DFT results

Q: What does HSE06 ΔSCF on r²SCAN geometries give for an O atom (neighbours Ga at 1.86 Å (which has 4 O), In at 2.19 Å (5 O), In at 2.33 Å (5 O), In at 2.36 Å (5 O)) in underdense amorphous InGaZnO4 of density 5.24 g/cm³ (no defects, quench #5) (remark: not checked against measurements; a learned potential made the glass)?
A: The O 1s core-level shift (CLS) from the mean O binding energy in the pristine film is -0.04 eV.

Q: What does DFT-HSE06 give for the V_Zn-Li_Zn associate in ZnO (charge -2, spin 1/2, about C1 symmetry, nucleus: O with 2 Zn at 1.97 Å and 1 Li at 1.98 Å, with the most spin)?
A: The smallest-magnitude principal value of the ¹⁷O hyperfine tensor is 79.1 MHz, the intermediate-magnitude principal value of the ¹⁷O hyperfine tensor is 81.1 MHz, the ¹⁷O principal hyperfine coupling constant (largest in magnitude) is -318 MHz and the A_iso^core(¹⁷O) is 114 MHz.

Q: What does DD-PBE0 on HSE06 geometries give for the H_i-F_O associate in ordered Hf0.5Zr0.5O2 (#7) (polar orthorhombic phase, Hf and Zr in alternate (001) planes, charge +1, spin 1/2, on the O site with 1 Hf and 2 Zr at a mean 2.11 Å, about C1 symmetry, nucleus: H with 1 O at 0.97 Å, 1 Zr at 2.44 Å and 1 Hf at 2.47 Å, part of the defect, 4.82 Å from the atom with the most spin) (remark: this charge is never the stable one)?
A: The ¹H isotropic hyperfine coupling constant is 0.02 MHz, the axial component b of the ¹H hyperfine tensor (with A∥ = a + 2b) is 0.54 MHz and the Voronoi spin population of the atom is 0.000 electrons.

Q: What does harmonic transition-state theory on RPBE//rev-vdW-DF2 give for the loss of one ligand from Ir(acac)2* to give Ir(acac)* + acac* on Ir(111) (acac: acetylacetonate) (remark: the barrier may be too low, as DFT didn't follow the whole path; DFT didn't follow the whole path; the saddle is mainly another motion than the bond's breaking)?
A: The decadic logarithm of the forward rate coefficient in s⁻¹ at 200 °C is 9.8, the decadic logarithm of the forward rate coefficient in s⁻¹ at 300 °C is 10.7, the decadic logarithm of the forward rate coefficient in s⁻¹ at 400 °C is 11.4 and the log10 of the reverse rate constant in s⁻¹ at 300 °C, per site at unit coverages is 6.7.

Q: What does r²SCAN ΔSCF on r²SCAN+rVV10 geometries give for a Ga atom (in C4H10Ga; bonded to 2 C, and to F of the surface) of reacted GaEt3 (split into C4H10FGa (with F from the slab, with no bond to the surface) and C2H5 (on Si)) on Si(100)-(2×1), with one F on each dimer atom (coverage 0.85 per nm²) (remark: not checked against measurements; other products may be lower)?
A: The core-level Ga 2p3/2 binding-energy shift (relative to Ga bonded to 3 C in gaseous GaEt3) is 0.82 eV, the initial-state part of the Ga 2p3/2 shift (relative to Ga bonded to 3 C in gaseous GaEt3) is 1.76 eV and the final-state (screening) part of the Ga 2p3/2 shift (relative to Ga bonded to 3 C in gaseous GaEt3) is -0.94 eV.

Q: What does PBEsol on HSE06 geometries give for the V_O-Ti_Hf associate in monoclinic HfO2 (charge 0, spin 1, on the O site with 3 Hf at a mean 2.08 Å, about C1 symmetry, nucleus: Hf with 6 O at 2.01 to 2.24 Å, 3.35 Å from the atom with the most spin)?
A: The Voronoi spin population of the atom is 0.167 electrons.

Task: estimate the r²SCAN ΔSCF on r²SCAN+rVV10 geometries result for an S atom (bonded to 2 Ru and Al of the surface) of adsorbed atomic S on bare RuAl(110) surface (at a coverage of 1.00/nm²) (remark: its lab check passed, but had no case like this).
Answer: EB(S 2p3/2) (EF = 0, calibrated to one experimental line) 161.30 eV

Q: What does DFT-r2SCAN give for P_Al in AlAs?
A: The net atomic charge of P from Bader analysis, defect charge state +2 is -0.09 e, the net atomic charge of P from Bader analysis, defect charge state +1 is -0.02 e, the net atomic charge of P from Bader analysis, defect charge state 0 is 0.03 e and the net atomic charge of P from Bader analysis, defect charge state -1 is -0.19 e.

Q: What does PBEsol (partly with r²SCAN force constants) + T-matrix and Boltzmann transport give for Zn_C in 4H-SiC (#186) (4H, hexagonal C site, charge state -1, 1 unpaired electron, defect concentration 1×10²⁰ cm⁻³, free-carrier scattering neglected) (remark: the same calculation in r2SCAN missed its lab check on dopants that give free carriers; leaves out scattering by the defect's spin or reorientation; rough, as its electronic state depends on the k-points; sensitive to a small gap between the defect's levels)?
A: The mean phonon-defect scattering rate τ⁻¹ at 2 THz from the mass perturbation VM alone is 0.34 ns⁻¹, the mean phonon-defect scattering rate τ⁻¹ at 3 THz from the mass perturbation VM alone is 2.1 ns⁻¹, the mean phonon-defect scattering rate τ⁻¹ at 4 THz from the mass perturbation VM alone is 9.7 ns⁻¹, the mean phonon-defect scattering rate τ⁻¹ at 6 THz from the mass perturbation VM alone is 150 ns⁻¹, the mean phonon-defect scattering rate τ⁻¹ at 8 THz from the mass perturbation VM alone is 92 ns⁻¹ and the mean phonon-defect scattering rate τ⁻¹ at 12 THz from the mass perturbation VM alone is 59 ns⁻¹.

Q: What does r²SCAN-D4//ωB97X-D3(BJ) give for the gas-phase dissociative ionization e⁻ + SnCl2(NEt2) → SnCl(NEt2)⁺ + Cl + 2 e⁻ (remark: not checked against measurements)?
A: The thermochemical threshold at 0 K is 9.93 eV.

Q: What does DFT-r2SCAN give for an O atom (bonded to 1 In and 2 Ga; 2.67 Å from the defect) at an O vacancy holding one H (charge -1; as H on metal; the missing O was bonded to 2 Ga and 1 Zn; nearest metals In at 1.8 Å, Zn at 2.1 Å, Ga at 2.7 Å, In at 3.0 Å and Ga at 3.1 Å) in a-InGaZnO (In:Ga:Zn = 1:1:2) (remark: not checked against measurements; a learned potential made the glass; it may ionize in a larger cell; metals trap two of the electrons, and in HSE06 such forms are almost never as stable as charge +1; without the cell's charged background, about 0.2 eV higher per unit of positive charge; with the core hole its sign may differ)?
A: The O 1s binding energy shift in the initial-state approximation, relative to the O mean in the pristine film is -0.19 eV and the O 1s binding energy shift in the initial-state approximation, relative to the same atom without the defect is 0.10 eV.

Q: What does harmonic transition-state theory on RPBE//rev-vdW-DF2 give for dissociation of adsorbed SiI2 into SiI* and I* on Si-terminated TaSi2(10-12) (remark: the surface itself rearranges)?
A: The log10 of the reverse rate constant in s⁻¹ at 300 °C, per site at unit coverages is 6.4.